monoclinic C4 Hf4 N1 Zr4 in C2/m, No. 12 by PET-MAD-S 1.6 (machine-learned potential) → aggregate shear-wave velocity V_S 3.347 km/s, Debye temperature from elastic constants 441.8 K
trigonal Mn2 Ni9 Pt1 in P-3m1, No. 164 by DFT-PBEsol → aggregate shear-wave velocity V_S 3.097 km/s, Debye temperature from elastic constants 460.9 K
orthorhombic Mg1 S2 Se2 Ta2 in Pnnm, No. 58 by SOGGA → aggregate shear-wave velocity V_S 2.668 km/s, Debye temperature from elastic constants 331.7 K
rhombohedral Co2 Ir3 in R-3m, No. 166 by DFT-PBEsol → aggregate shear-wave velocity V_S 3.284 km/s, Debye temperature from elastic constants 464.0 K
In2GaBP4 in Pmm2 by PET-OMAD-S (machine-learned potential) → aggregate shear-wave velocity V_S 3.042 km/s, Debye temperature from elastic constants 371.7 K
orthorhombic Ag5 Au1 Cu10 in Immm, No. 71 by PET-MAD-S 1.6 (machine-learned potential) → aggregate shear-wave velocity V_S 2.013 km/s, Debye temperature from elastic constants 280.9 K
tetragonal Ca1 Mn1 Ru1 Si2 in I-4m2, No. 119 by DFT-PBEsol → aggregate shear-wave velocity V_S 3.533 km/s, Debye temperature from elastic constants 463.1 K
tetragonal Fe4 Mo1 in I4/m, No. 87 by DFT-PBEsol → aggregate shear-wave velocity V_S 3.300 km/s, Debye temperature from elastic constants 482.8 K
tetragonal Fe1 In4 Ir5 in P4/mmm, No. 123 by DFT-PBEsol → aggregate shear-wave velocity V_S 2.123 km/s, Debye temperature from elastic constants 282.7 K
tetragonal Co2 Ge1 Ni4 Pt2 Si3 in I4mm, No. 107 by PET-OMat-S (machine-learned potential) → aggregate shear-wave velocity V_S 2.491 km/s, Debye temperature from elastic constants 360.4 K
orthorhombic Hf2 Lu5 N8 Sc1 in Immm, No. 71 by PET-OMat-S (machine-learned potential) → aggregate shear-wave velocity V_S 3.662 km/s, Debye temperature from elastic constants 516.4 K
monoclinic Cs1 F2 H4 K5 in C2/m, No. 12 by PET-MAD-S 1.6 (machine-learned potential) → aggregate shear-wave velocity V_S 2.318 km/s, Debye temperature from elastic constants 271.5 K
orthorhombic Au2 Nb1 V3 in Amm2, No. 38 by DFT (r2SCAN) → aggregate shear-wave velocity V_S 2.248 km/s, Debye temperature from elastic constants 303.1 K
Fe8Ni in I4/mmm by DFT-PBEsol → aggregate shear-wave velocity V_S 3.142 km/s, Debye temperature from elastic constants 469.9 K
triclinic Al2 Au3 Ga1 Ti3 Zn3 in P-1, No. 2 by DFT (r2SCAN) → aggregate shear-wave velocity V_S 2.602 km/s, Debye temperature from elastic constants 346.1 K
monoclinic Cu2 N1 P1 Zr6 in C2/m, No. 12 by PET-OMAD-S (machine-learned potential) → aggregate shear-wave velocity V_S 2.762 km/s, Debye temperature from elastic constants 353.9 K